With DFT-r2SCAN, we obtain for Ge<sub>5</sub>Te<sub>6</sub> (R-3) a shear modulus of 17 GPa and a modulus of elasticity of 41 GPa. Calculations on Ta2N (P-31m) with r2SCAN, from the Fermi surface yield a ⟨ω<sub>p</sub>⟩ of 4.00 eV. With r2SCANh, we obtain for CaCrF<sub>6</sub> (R-3) (remark: the magnetic order is undecided) a largest atom-resolved magnetic moment of 1.63 μ_B, a net magnetization of 0.20 T and a lowest energy among non-FM spin configurations, referenced to FM of 0.0 meV per magnetic atom. With DFT-PBEsol, we obtain for BaGe<sub>2</sub>O<sub>5</sub> (Cmce) a magnetization M of 0.00 μB per atom. With DFT-HSE06, we obtain for AgHg<sub>2</sub>AlS<sub>4</sub> (I-42m) an atomic volume of 23.6 Å3/atom. With DFT-r2SCAN, we obtain for Sn3GeO8 (P3221) a density ρ of 4.88 g/cm3, an energy relative to the most stable decomposition products of 323 meV atom⁻¹ and a cohesion energy of 4.57 eV per atom. Calculations on the (141) surface of orthorhombic InS (Pnnm) with r2SCAN+rVV10 yield an E<sub>surf</sub> of 0.84 J/m2. Calculations on In<sub>3</sub>GeO<sub>6</sub> (Cmc2<sub>1</sub>) with DFT-r2SCAN yield a magnetization M of 0.00 μB per atom. Calculations on Mg<sub>2</sub>Zr<sub>5</sub>O<sub>12</sub> (P-1) with r2SCAN+rVV10 yield a maximum M<sub>2</sub> (longitudinal acoustic mode) of 0.30 10⁻¹⁵ s³/kg, a max. Brillouin FOM (n⁷p²/ρv) of 45.2 10⁻⁹ m² s/kg, a mean refractive index change per unit pressure of 0.17 10⁻³ per GPa and a largest stress-optical coefficient of 6.05 per TPa. With DFT-r2SCAN, we obtain for Zn<sub>2</sub>SnSe<sub>4</sub> (I-42m) an atomic volume of 25.8 Å3/atom. Calculations on Mg2Cu3Si (P63/mmc) with DFT-PBEsol yield a 300 K nanowire resistivity for a square cross section 8 nm on a side of 12.2 micro-ohm cm. With Boltzmann equation in PET-MAD, on a structure that the potential relaxed and DFT didn't, we obtain for kesterite Ag₂ZnGeS₄ (temperature: 300) a MLIP-BTE fraction of phonon thermal conductivity arising from intermode tunneling at 300 K of 18.79 %, a τ<sub>4ph</sub>⁻¹/τ<sub>tot</sub>⁻¹ for heat-carrying phonons at T = 300 K (machine-learned potential, Boltzmann equation) of 30.4 %, a κ-weighted median phonon MFP (MLIP, BTE, 300 K) of 8.4 nm, an a-axis lattice thermal conductivity at 300 K (BTE, machine-learned potential) of 0.72 W/(m K), a κ<sub>lat</sub> along the b axis at 300 K from the phonon Boltzmann equation with a machine-learned potential of 0.72 W/(m K) and a MLIP-based BTE lattice thermal conductivity along c at 300 K of 0.64 W/(m K). Calculations on Bi<sub>2</sub>Ge<sub>2</sub>Se<sub>5</sub> (P-3m1) with DFT-HSE06 yield a theoretical E<sub>g</sub> of 0.85 eV. Calculations on P<sub>2</sub>Te<sub>3</sub>O<sub>11</sub> (P2<sub>1</sub>/c) with r2SCANh yield a magnetization M of 0.00 μB per atom. Calculations on Mn(SeO<sub>3</sub>)<sub>2</sub> (P2<sub>1</sub>/c) (start: r²SCAN) with spin-polarised G₀W₀@r2SCAN yield an energy of the lowest unoccupied d state above the CBM (G0W0 from r2SCAN) of 0.00 eV. With DFT-r2SCAN, we obtain for Y<sub>2</sub>ZrN<sub>3</sub> (C2/m) a density ρ of 6.33 g/cm3, an energy relative to the most stable decomposition products of 3 meV atom⁻¹, a cohesion energy of 6.69 eV per atom and an electronic density of states at the Fermi level N(E<sub>F</sub>) of 0.18 per eV per atom. With r2SCAN+rVV10, we obtain for a K<sub>2</sub>CuCl<sub>5</sub>(1 1 1) slab (I4mm) an E<sub>surf</sub> of 0.27 J/m2. Calculations on a Ga<sub>2</sub>TeS<sub>2</sub>(1 0 0) slab (Cc) with r2SCAN+rVV10 (remark: may be polar) yield an E<sub>surf</sub> of 0.45 J/m2. Calculations on LiSnI<sub>3</sub> (Cmc2<sub>1</sub>) with HSE06+D3 yield a theoretical minimum direct band gap of 2.85 eV, a density ρ of 4.62 g/cm3 and an energy relative to the most stable decomposition products of 45 meV atom⁻¹. With r2SCAN+rVV10, we obtain for ZrTi<sub>3</sub>As<sub>2</sub> (I4mm) a shear modulus of 73 GPa and a modulus of elasticity of 189 GPa. With derived from AMSET without the carriers' screening of phonons (r2SCAN's bands fitted to HSE06's, with spin-orbit coupling), and from the phonons' Boltzmann equation (r2SCAN+rVV10), we obtain for BiIn2GaS6 (P21/m) a figure of merit zT at 900 K and optimal electron doping, with κ<sub>l</sub> scaled from its 300 K value of 0.311. With DFT-r2SCAN, we obtain for ErZnIn (P6<sub>3</sub>/mmc) (remark: 4f moments left out) a magnetization M of 0.00 μB per atom. Calculations on BaCu2O2 (I41/amd) with BSE on r2SCAN yield an oxygen K-edge XANES linear dichroic signal of 1.87 Mb and a redshift of the first oxygen K-edge peak from the conduction band onset by the Bethe-Salpeter equation of -0.3 eV. Calculations on Zr4GaC3 (P63/mmc) with DFT-r2SCAN yield a density ρ of 6.48 g/cm3, an energy relative to the most stable decomposition products of -3 meV atom⁻¹, a cohesion energy of 7.00 eV per atom and an electronic density of states at the Fermi level N(E<sub>F</sub>) of 0.18 per eV per atom. With Boltzmann equation in r2SCAN, we obtain for Zn<sub>3</sub>BeS<sub>4</sub> (R3m) a relative coherence contribution to the lattice thermal conductivity at 300 K (BTE, r2SCAN) of 1.83 %, a lattice thermal conductivity anisotropy ratio κ<sub>max</sub>/κ<sub>min</sub> at 300 K (BTE, r2SCAN) of 1.14, a lattice thermal conductivity along the least conductive direction at 300 K (BTE, r2SCAN) of 16.74 W/(m K), an average frequency-normalised phonon linewidth at 300 K (Boltzmann transport, r2SCAN) of 1.16 %, a Tr(κ<sub>L</sub>)/3 at 300 K from DFT (r2SCAN) and the Boltzmann transport equation of 18.36 W/(m K) and a direction-averaged κ<sub>L</sub> (r2SCAN, 300 K, 20 nm grains) of 3.91 W/(m K). Calculations on ZnGaPS (R3m) (temperature: 600, bands: hse06, carriers: electrons, doping: 19) with perturbation theory (r2SCAN) yield an optical dielectric constant (AMSET input) of 7.2. Calculations on RbSb (P2<sub>1</sub>2<sub>1</sub>2<sub>1</sub>) with derived from AMSET without the carriers' screening of phonons (r2SCAN's bands fitted to HSE06's, with spin-orbit coupling), and from the phonons' Boltzmann equation (r2SCAN) yield a peak p-type ZT at 600 K with the lattice thermal conductivity scaled from 300 K of 0.774. Calculations on La<sub>2</sub>CuInS<sub>5</sub> (Pnma) with DFT-HSE06 yield a formation energy per atom of -1.64 eV per atom. Calculations on Zn<sub>3</sub>BeSe<sub>4</sub> (I-42m) with DFT-r2SCAN yield a formation energy per atom of -0.86 eV per atom. With vdW-DF-cx, we obtain for Y2SeS2 (Pnma) an atomic volume of 21.9 Å3/atom. With DFT-r2SCAN, we obtain for Nb<sub>2</sub>B<sub>3</sub> (Cmcm) a phonon-limited resistivity at 300 K along the most conductive direction (r2SCAN, with any spin-orbit correction) of 8.97 micro-ohm cm. Calculations on Ti<sub>4</sub>ZnIn<sub>3</sub> (P4/mmm) with DFT-r2SCAN yield an atomic volume of 18.4 Å3/atom.